{"compound": "slab of Pca2_1 Hf0.5Zr0.5O2(111) in contact on both sides with the (111) surface of short-circuited iridium electrodes", "system": "6 cation planes thick, ordered alloy, fcc Ir strained to fit the film, abrupt single-domain model, polarization counted from cubic fluorite, with 1/2 H added for each outermost cation at its top interface, polarized toward the top interface, at the interface that the polarization points toward", "method": "r2SCAN+rVV10", "remark": "not checked against measurements", "maximum protrusion of film oxygen beyond the film's outermost cations [Å]": 0.85}
{"compound": "a shorted capacitor of wurtzite Al0.67Sc0.33N (0001) between Pt(111) electrodes", "system": "8 cation planes thick, ordered alloy with zigzag chains of the rarer cation, fcc Pt strained to fit the film, single domain, with 1/3 O added for each outermost cation at its top interface, polarized away from the top interface, at the interface that the polarization points away from", "method": "r2SCAN+rVV10", "remark": "not checked against measurements; an interface reacted", "maximum protrusion of film oxygen beyond the film's outermost cations [Å]": -0.08}
{"compound": "ferroelectric Pca2_1 Hf0.5Zr0.5O2(001) film sandwiched between O-terminated IrO2(100) electrodes under short-circuit conditions", "system": "8 cation planes thick, ordered alloy, rutile IrO2 strained to fit the film, abrupt single-domain model, polarization counted from cubic fluorite, with 1/2 N added for each outermost cation at its top interface, polarized away from the top interface, at the interface that the polarization points away from", "method": "r2SCAN+rVV10", "remark": "not checked against measurements; an electrode reconstructed; the film reconstructed here", "maximum protrusion of film oxygen beyond the film's outermost cations [Å]": 1.34}
{"compound": "metal-ferroelectric-metal stack of (001)-oriented Pca2_1 Hf0.5Zr0.5O2 and Si-terminated CoSi2(001) at zero bias", "system": "8 cation planes thick, ordered alloy, fluorite-type CoSi2 strained to fit the film, abrupt single-domain model, polarization counted from cubic fluorite, with 1/2 N added for each outermost cation at its top interface, polarized away from the top interface, at the interface that the polarization points away from", "method": "r2SCAN+rVV10", "remark": "not checked against measurements; the electrode is strained by up to 5.1%", "maximum protrusion of film oxygen beyond the film's outermost cations [Å]": 1.26}